Si in place of one Ni atom 0.2 Å below the Al/Ni-terminated NiAl(110) surface by RPBE on rescaled rev-vdW-DF2 geometries (remark: the same calculation in rev-vdW-DF2 missed its lab check on pure metals) → substitution energy of Si for Ni relative to solid Si and ferromagnetic bulk Ni 0.81 eV, segregation energy relative to the equivalent site 4.2 Å below the surface (negative if this site is favored) -1.25 eV
TaC(001)/Ir(111) (rock-salt/fcc) heterostructure, listed from the bottom up, matched at 10:15 surface cells, strained by up to 1.9%, each crystal's close-packed rows turned from the last one's by 4° by GGA-PBEsol (remark: the same calculation in r2SCAN missed its lab check; an idealized interface) → work of adhesion of Ir on TaC 3.07 J m-2
Sr-doped monoclinic Hf0.5Zr0.5O2 (P21/c) with Sr on 6.25% of cation sites and charge-compensating vacancies on 3.12% of O sites, clamped to the polar phase's (001) plane at -2% biaxial strain, in its own lowest orientation, one quasi-random Hf15Zr15Sr2O62 cell by r2SCAN+rVV10 → ECN(O) 3.3, average length of bonds to O 2.114 Å
the gas-phase ligand exchange WOF4 + Al(CH3)3 → WO(CH3)F3 + Al(CH3)2F by PBE0-D3(BJ)//ωB97X-D3(BJ) (remark: not checked against measurements) → singlet TS enthalpy at 298 K with respect to the isolated reactants (step 2 of 2) -38.0 kJ/mol
Al adsorbed on free-standing single-layer GaSe by dielectric-dependent range-separated hybrid r2SCAN → thermodynamically stable charge state with the Fermi level at mid-gap 1 e, maximum stable charge state 1 e, minimum stable charge state -1 e
amorphous InGaZnO4 (a-InGaZnO4), Zn atom (with a share of the trapped electrons; neighbours O at 1.96, 1.98 and 2.18 Å; nearest metal In at 2.78 Å; 4.15 Å from the defect) at interstitial H (charge -1; as a hydroxyl; nearest metals Zn at 2.4 Å, Ga at 2.5 Å, Ga at 2.7 Å, Zn at 2.9 Å and Zn at 2.9 Å) by r2SCAN ΔSCF (remark: not checked against measurements; a learned potential made the glass; it may ionize in a larger cell; metals trap two of the electrons, and in HSE06 such forms are almost never as stable as charge +1; without the cell's charged background, about 0.2 eV higher per unit of positive charge) → Zn 2p XPS binding energy shift vs. the mean over Zn atoms in the defect-free film -0.45 eV
β-Si3N4(0001) surface with 6.0 NH2/nm² and 6.0 NH/nm², reaction N-SiH3* + N → N-SiH2* + NH (hydrogen abstraction by a radical; following N-H* + SiH3(NiPr2) → N-SiH3* + HNiPr2; the grafted Si is bonded to one NH of the surface), 1.50 nm² cell by r2SCAN+rVV10 → ΔZPE‡ relative to the adsorbed pre-reaction complex -0.12 eV, zero-point energy correction to the transition-state energy relative to the separated reactants -0.11 eV, zero-point vibrational energy (ZPVE) correction to the energy of reaction, from separated reactants to separated products -0.06 eV
p(2×1)-O/Mo(110) (0.5 ML, threefold hollow), surface Mo atom (bonded to 2 O and 10 Mo, and to O and C of the adsorbate; 1.1 Å below the adsorbate-free surface's top heavy atom) beside reacted tricarbonyl(1,3-cyclohexadiene)ruthenium (split into C8H8O2Ru (on Mo and O) and CO (on Mo)), coverage 0.89 per nm² by PBEsol ΔSCF on r2SCAN+rVV10 geometries (remark: its lab check passed, but had no case like this; other products may be lower) → binding energy of the Mo 3d5/2 photoemission line (zero at the Fermi level, calibrated using one measured line) 228.34 eV, Mo 3d5/2 relative binding energy (substrate line set to zero) 0.44 eV
Si0.5Ge0.5(100)-2×1 capped with one F per dimer atom, etch step F2(g) → F (on a further Ge and a further Ge) + F (on its neighbour Si), with the surface's Ge-Ge parted (the first reaction of F2 near the Ge-Si back bond of (*Si)2GeF2; once the site has reacted with 1 F2), at a site where one Ge atom starts bonded to F at 1.72, F at 1.77, Si at 2.39, Si at 2.40 Å, 1.22 nm² cell by RPBE//r2SCAN+rVV10 (remark: r2SCAN+rVV10 missed its lab check on barriers; another bond may react more easily; one random arrangement of the alloy; the saddle may be that of another motion) → intrinsic activation energy (relative to the adsorbed reactant) 0.09 eV, transition-state energy relative to the separated reactants 0.27 eV, reverse reaction barrier 4.75 eV, overall energy barrier (largest energy rise from any state to any later state) 0.27 eV
amorphous indium gallium zinc oxide with an atomic ratio of In:Ga:Zn = 1:4:1, O atom (bonded to 2 Ga and 1 Zn; 2.82 Å from the defect) at interstitial H (charge +1; as a hydroxyl; nearest metals Ga at 2.3 Å, Zn at 2.5 Å, Ga at 2.5 Å, Ga at 2.5 Å and Zn at 2.8 Å) by r²SCAN (remark: not checked against measurements; a learned potential made the glass; without the cell's charged background, about 0.2 eV higher per unit of positive charge; with the core hole its sign may differ) → initial-state chemical shift of the O 1s binding energy from its mean in the defect-free film -0.17 eV, ΔE_B(O 1s, initial state) with respect to the same site in the defect-free cell 0.25 eV
pristine p(2×2)-reconstructed Si(100) with buckled dimers, Sn atom (bonded to 4 N) of intact adsorbed Sn(NMe2)4, coverage 0.85 per nm² by r2SCAN+rVV10 (remark: at best metastable, as a reacted form is lower) → length of the shortest tin–nitrogen bond 2.04 Å, longest Sn–N bond 2.29 Å, perpendicular height above the outermost heavy atom of the adsorbate-free substrate 2.6 Å
interstitial H near a-SiO2 on a-InGaZnO4, model 2, 3.5 Å into the amorphous InGaZnO4 from interface 2, bonded to 1 O at charge +1, bonded to 1 Ga + 1 In at charge -1 by r²SCAN (remark: one site in one model; one charge is only metastable; not converged with the cell's size; its depth differs with its charge; the same calculation in HSE06 missed its lab check) → (+1/-1) charge transition level above the VBM of amorphous InGaZnO4 2.70 eV